Computed values

Task: estimate the result of a mean-field microkinetic model on RPBE//rev-vdW-DF2 (worse than guessing on published processes) for thermal ALD of CuAl2 on Al/Cu-terminated θ-CuAl2(101) from Cu(hfac)2, then AlCl3, then H2 (doses: 10 Pa for 2 s then 100 Pa for 10 s then 100 Pa for 10 s, with 5 s purges, hfac: hexafluoroacetylacetonate) (remark: this model missed its lab check; the precursor already loosens a ligand as it lands; the model has no sink for the precursor's carbon, so any that stays limits growth; saturation is unsure, as dense layers rebuild the surface; no growth of CuAl2, with solid C favoured; that may be false, as this functional puts deposition too far uphill).
Answer: net Al atom uptake per ALD cycle at 100 °C 0.00 atoms/nm² and net Cu atom uptake per ALD cycle at 100 °C 0.00 atoms/nm²